DFT results

Crystal	Symmetry	System	Theory	Remark	Result
solid Hf(C11H19NSi)Cl2 (C11H19NSi has SMILES CC(C)(C)[N-][Si](C)(C)c1ccc[cH-]1)	-	molecular lattice, sp. gr. P-1, primitive-cell Z = 2, hypothetical packing borrowed from the Ti congener, ordered version of a disordered structure	PBE0-D4//rev-vdW-DF2	the same calculation in rev-vdW-DF2 missed its lab check on differences between like compounds	sublimation energy at 0 K without ZPE 92.4 kJ mol⁻¹; sublimation enthalpy at 298 K, estimated as the static lattice energy magnitude minus 2RT 87.4 kJ mol⁻¹; change in D4 dispersion energy on sublimation (static, gas minus crystal) 95.8 kJ mol⁻¹
dissociation of adsorbed Rh(CH3C(O)CHC(CH2)O) into Rh* and CH3C(O)CHC(CH2)O* on Rh(111)	-	-	harmonic transition-state theory on RPBE//rev-vdW-DF2	-	log10 of the rate constant of the forward reaction in s⁻¹ at 200 °C 4.7; log10 of the rate constant of the forward reaction in s⁻¹ at 300 °C 6.2; log10 of the rate constant of the forward reaction in s⁻¹ at 400 °C 7.2; log10 of the reverse rate constant in s⁻¹ at 300 °C, per site at unit coverages 9.6
beta-trisilicon tetranitride	#176	(Si_N + H_i) complex, charge 0, C1 but nearly Cs symmetry, atom: the defect's H, with 1 Si as neighbours	r2SCAN	-	largest eigenvalue of the on-site force-constant matrix (all other atoms held fixed) 18.3 eV/Å²; intermediate principal value of the onsite force-constant tensor Φii (all other atoms clamped) 2.46 eV/Å²; on-site force constant along the softest direction (all other atoms fixed) 1.49 eV/Å²; EZP(H) − EZP(D) in the harmonic approximation 66 meV
HfCo2Si2	I4/mmm	(110) top surface, current in that plane and perpendicular to [1-10], single crystal with fully diffuse surfaces	r2SCAN + a Boltzmann size-effect model	not checked against measurements; its bulk resistivity comes from a calculation that missed its lab check	electrical resistivity at T = 295 K for a square cross-section interconnect line with 5 nm width 20.9 uOhm cm; electrical resistivity at T = 295 K for a square cross-section interconnect line with 10 nm width 14.2 uOhm cm; electrical resistivity at T = 295 K for a square cross-section interconnect line with 20 nm width 10.7 uOhm cm
the transition state of the gas-phase ligand exchange Ir(EtCp)(chd) + Al(CH3)3 → Ir(CH3)(chd) + Al(EtCp)(CH3)2	-	singlet path, step 2 of 2; chd: 1,3-cyclohexadiene	ωB97X-D3(BJ)	-	imaginary frequency magnitude 87 cm-1; length of the additional Ir-Al bond between the two reactants 2.47 angstrom; MBO(Ir–Al) for the additional bond between reactants 1 and 2 0.31; length of the additional Ir-C bond between the two reactants 2.20 angstrom; MBO(Ir–C) for the additional bond between reactants 1 and 2 0.50; Hirshfeld group charge Q of the atoms originating from the first reactant 0.03 e
amorphous multicomponent oxide with In, Ga and Zn cations in a mole ratio of 4:1:1	-	O atom (bonded to 2 In, 1 Ga and 1 Zn; 3.50 Å from the defect) at interstitial H (charge -1; as a hydroxyl; nearest metals In at 2.5 Å, Zn at 2.6 Å, In at 2.7 Å, In at 2.7 Å and In at 3.0 Å)	r2SCAN	not checked against measurements; a learned potential made the glass; it may ionize in a larger cell; metals trap two of the electrons, and in HSE06 such forms are almost never as stable as charge +1; without the cell's charged background, about 0.2 eV higher per unit of positive charge; with the core hole its sign may differ	initial-state chemical shift of the O 1s binding energy from its mean in the defect-free film 0.07 eV; O 1s BE shift (initial state only, same atom, defective minus pristine) -0.28 eV
gaseous LaMe	-	name: methyllanthanum	ωB97X-D3(BJ)	-	La-C internuclear distance 2.402 angstrom
aqueous-phase Al–O bond breaking by the H2PO4⁻ anion in aluminum silicate modeled by the Al(OH)2(H2O)-OSi(OH)3 cluster	-	extra explicit waters: 3, etchant: 1 M, path: new group binds to the metal first	LC-ωPBE-D3(BJ)/SMD//B3LYP-D4	this method missed its lab check; the change with temperature is unreliable; the metal has fewer neighbors than in many solids, so may react far more easily than its film; the metal may hold too few waters; ωB97M-V's barriers on metals are below measured ones; forms with a further bridge, which can be much lower, were left out	base-10 logarithm of the per-bond Eyring rate in s⁻¹ at 80 °C and an etchant concentration of 1 mol L⁻¹ 6.3; base-10 logarithm of the per-bond Eyring rate in s⁻¹ at 160 °C and an etchant concentration of 1 mol L⁻¹ 7.5
unsupported (010) nanosheet comprising 6 cationic layers of orthorhombic Pca21-HfO2	-	polar along c, each face carrying 3 H2O per 26 Å² surface cell	PBEsol on r2SCAN+rVV10 geometries	not checked against measurements; some molecules are loosely bound and turn easily; sensitive to the arrangement of H	magnitude of the vacuum potential step across the slab 0.04 eV
single Cu adatom on a single pseudomorphic layer of Rh on Ru(0001)	-	-	transition-state theory on PBEsol with r2SCAN+rVV10's prefactor	not checked against measurements; the added element's arrangement is assumed	hop frequency per pathway in the easiest direction at 25 °C 2.8e+10 s⁻¹; hop frequency per pathway in the easiest direction at 100 °C 6.6e+10 s⁻¹
α-quartz silicon dioxide	#154	(C_Si + V_Si) complex, charge 0, C1 symmetry, local vibrational mode: the 4th highest of 5, in a phonon gap	r2SCAN	may depend on the cell's size and k-points; may lie within the host's longitudinal optical band	fractional contribution to the kinetic energy of the mode from one oxygen atom located 1.39 Å from the defect carbon 0.06; fractional contribution to the kinetic energy of the mode from one oxygen atom located 1.38 Å from the defect carbon 0.06; modal KE fraction (nearby Si, 2nd highest value of 3) 0.04; fractional contribution of a nearby silicon atom to the kinetic energy of the mode (3rd highest of 3 such contributions) 0.03
gaseous BCl(OtBu)	-	name: (tert-butoxo)chloroboron	CCSD(T)//ωB97X-D3(BJ)	not checked against measurements	vertical ionization energy 7.86 eV; first adiabatic ionization energy 6.10 eV; vertical EA 0.37 eV; adiabatic EA (anion relaxes to weakly associated fragments) 1.34 eV; vertical photodetachment energy of the anion (loosely associated fragments) 4.39 eV
gas-phase dissociation SbH2(NHMe)⁺ → SbH(NHMe)⁺ + H	-	-	ωB97M-V//ωB97X-D3(BJ)	not checked against measurements	energy of dissociation at 0 K 1.58 eV
iridium	#225	self-supporting film (orientation (111), thickness 0.67 nm), 3 atomic layers thick, top surface covered by an ordered fluorine overlayer at 7.8 atoms nm⁻²	PBEsol on rescaled r2SCAN geometries	-	electronic density of states D(EF) per atom of the conducting material 1.05 states/(eV atom)
substitutional N on one Si site 4.4 Å below the Si-terminated (112) surface of tetragonal WSi2	-	N moves off-site on relaxation	rev-vdW-DF2	-	height h of N above the top atoms of the bare surface -2.39 angstrom; displacement Δr of N from its nominal lattice site 2.08 angstrom; minimum N–Si interatomic distance 1.77 angstrom; Bader effective charge of N -1.71 e; largest atomic displacement in the host lattice 0.86 angstrom
SiGe:Sn (F-43m, N_Sn = 3.7×10²⁰ cm⁻³, 1.56% of Ge sites)	-	ordered alloy, neutral dopants in a periodic supercell, undoped r2SCAN lattice parameters, without SOC	TASK on r2SCAN geometries	not checked against measurements	CBM-referenced L-valley energy of the dopant-free host 0.541 eV; doping-induced change in the conduction valley offset EL − Ec 0.007 eV
gaseous NbH	-	name: niobium monohydride	ωB97X-D3(BJ)	-	Hirshfeld charge q(Nb) 0.22 e; Hirshfeld charge q(H) -0.22 e; Hirshfeld ρs(Nb) 3.96; Hirshfeld ρs(H) 0.04
5-layer stack of BN in Ab Bc Cb Ba Ab stacking	-	sites labeled bottom to top, uppercase for anions and lowercase for cations	r2SCAN+rVV10	not checked against measurements	absolute K-point VBM position (referenced to the vacuum above) -5.848 eV; wavefunction weight on layer 1 from the bottom at the valence band edge Ev 100 %; wavefunction weight on layer 2 from the bottom at the valence band edge Ev 0.00 %; wavefunction weight on layer 3 from the bottom at the valence band edge Ev 0.00 %; wavefunction weight on layer 4 from the bottom at the valence band edge Ev 0.00 %; wavefunction weight on layer 5 from the bottom at the valence band edge Ev 0.00 %
gas-phase dissociation ZrF(NMe2) → Zr(NMe2) + F	-	-	PBE0-D3(BJ)//ωB97X-D3(BJ)	not checked against measurements; a ground state's spin is unsure	BDE at 0 K 6.76 eV
niobium metal	#229	stretched along [100], otherwise unconstrained	r2SCAN	past the first instability in r2SCAN	transverse strain ε⊥ orthogonal to [010] and the load under an applied tensile strain of 7.5% -2.3 %; transverse strain ε⊥ orthogonal to [010] and the load under an applied tensile strain of 10% -3.0 %; transverse strain ε⊥ orthogonal to [010] and the load under an applied tensile strain of 12.5% -3.6 %; transverse strain ε⊥ orthogonal to [010] and the load under an applied tensile strain of 15% -4.3 %; transverse strain ε⊥ orthogonal to [010] and the load under an applied tensile strain of 17.5% -5.0 %; transverse strain ε⊥ orthogonal to [010] and the load under an applied tensile strain of 18.8% -5.5 %
reaction CoCl2(NH2)(g) + e⁻ → CoCl2⁻(g) + NH2⁺(g) + e⁻	-	-	r2SCAN-D4//ωB97X-D3(BJ)	not checked against measurements	thermochemical threshold at 0 K 10.49 eV
CH3N(CH)CH2 on Al/Ir-terminated IrAl(110)	-	-	optB88-vdW//rev-vdW-DF2	the same calculation in rev-vdW-DF2 missed its lab check	formation energy relative to CH4(g), NH3(g) and H2(g) 2.42 eV
gas-phase dissociative electron attachment e⁻ + AlMe(OMe)2 → AlMe(OMe)⁻ + OCH3	-	-	r2SCAN-D4//ωB97X-D3(BJ)	not checked against measurements	thermochemical threshold at 0 K 3.69 eV
SnO2 (tetragonal, P42/mnm) with 1.56% H occupancy of the O site (8.6×10²⁰ cm⁻³)	-	periodic neutral impurities, r2SCAN lattice of the undoped host, spin-orbit coupling neglected	HSE06 on r2SCAN geometries	not checked against measurements	VBM shift upon doping, with host-core alignment -0.033 eV; valence-band-edge spectral weight after doping 96 %; H share of the VB edge 0.0 %; EC(doped) − EC(undoped) with the host cores aligned 0.080 eV; conduction-band-edge spectral weight after doping 95 %; percentage contribution of hydrogen to the conduction band minimum (CBM) 1.4 %
clean (110)-oriented RuAl surface	-	O atom (in C2CoNO3; bonded to C, and to Ru of the surface) of reacted Co(CO)3(NO) (split into C2CoNO3 (on Al and Ru) and CO (on Ru)), θ = 1.00 nm⁻²	r2SCAN ΔSCF on r2SCAN+rVV10 geometries	not checked against measurements; other products may be lower	O 1s binding energy plus the adsorbate-free surface's work function minus the 1s binding energy of O bonded to C in gaseous Co(CO)3(NO) -4.47 eV; initial-state contribution to the O 1s core-level shift relative to O bonded to C in gas-phase Co(CO)3(NO), with the work function of the adsorbate-free surface added -1.04 eV; final-state effect on the O 1s core-electron binding energy shift from O bonded to C in gaseous Co(CO)3(NO), with energy scales aligned by adding the adsorbate-free surface's work function -3.43 eV
Heusler Ni2HfAl	Fm-3m	r2SCAN structure	PBEsol + Boltzmann transport with a constant mean free path	the same calculation in r2SCAN missed its lab check; the mean Hall coefficient's sign depends on the scattering that is assumed	weak-field ordinary Hall coefficient at 295 K 0.118 ×10⁻¹⁰ m³/C
unpassivated clean GaSb(110) surface	-	reaction P (adatom) + Sb (top layer) → P (top layer) + Sb (adatom) (an adatom's exchange into the top layer), A = 1.58 nm² per surface cell	r2SCAN+rVV10	-	lower bound on the TS imaginary frequency 97 cm-1
InGaZnO4	P2/m	Si on Ga's site next to a vacancy of Ga, Ga and Zn ordered in rows, charge -2, C1 symmetry	PBEsol at r2SCAN's lattice	-	average distance between the defect Si atom and 2 neighboring O atoms 1.642 angstrom
clean Mo(110) surface	-	methanethiol adsorbed, A = 1.12 nm² per cell	transition-state theory on r2SCAN+rVV10	-	activation energy for molecular desorption from the Arrhenius equation at 250 °C 1.70 eV; log₁₀ of the Arrhenius prefactor for desorption of the intact molecule, in s⁻¹, at 250 °C 17.2; base-10 logarithm of the rate constant for desorption of the intact molecule in s⁻¹ at 150 °C -3.1; base-10 logarithm of the rate constant for desorption of the intact molecule in s⁻¹ at 250 °C 0.8; base-10 logarithm of the rate constant for desorption of the intact molecule in s⁻¹ at 350 °C 3.4; base-10 logarithm of the rate constant for desorption of the intact molecule in s⁻¹ at 450 °C 5.3
gas-phase reaction SiH3Me → SiH2Me + H	-	-	PBE0-D3(BJ)	-	initial-state Si-H bond length for the ligand that is lost 1.487 angstrom; total bond order to the leaving ligand (Wiberg-Mayer analysis) 0.96; relaxed force constant of the dissociating bond 280 N/m; q_Bader(leaving ligand) in the reactant -0.68 e; vertical bond dissociation energy, electronic energy only 387 kJ mol⁻¹
electron-impact ion-pair formation from gas-phase CoHF2 giving CoF2⁺ and H⁻	-	-	ωB97M-V//ωB97X-D3(BJ)	not checked against measurements	thermochemical threshold at 0 K 11.68 eV
H_i close to the Si(001)–Al2O3 boundary	-	7.9 Å into the Si from interface 2, the lower (001) face of Si against Al2O3, bonded to 2 Si at charge +1, bonded to 1 Si at charge -1, Fermi level at the VBM of Si, against H2 molecules	HSE06	one site in one model; not checked against measurements	defect formation energy E_f for q = +1 0.87 eV; defect formation energy E_f for q = 0 1.69 eV; defect formation energy E_f for q = -1 2.41 eV